Formula	Symmetry	System	Functional	Long-time d-shell moment in the paramagnet (maximum over sites) [μ_B]	Largest instantaneous d-shell magnetic moment [μ_B]
TeO2	#19	Ni_Te, doped with 25% nickel	PBEsol+DMFT	1.842	1.889